Computed values

Formula	System	Theory	Remark	Formation energy of substitutional Ti on the Si site (referenced to the elemental solids) [eV]	Energy of the impurity at this site relative to the same kind of site 4.6 Å deep (negative means more stable here) [eV]
Ti in place of one Si atom 2.8 Å below the Si/Ti-terminated C54-TiSi2(131) surface	axes a < b < c	RPBE on rescaled rev-vdW-DF2 geometries	the same calculation in rev-vdW-DF2 missed its lab check on pure metals	0.55	-0.29